S₅TeTi₃ (space group No. 157) by rev-vdW-DF2 -> lowest optical phonon at the zone centre (negative if imaginary) 103.1 cm⁻¹
CrMnAl (space group I4mm) by LAK -> volume 12 Å³ per atom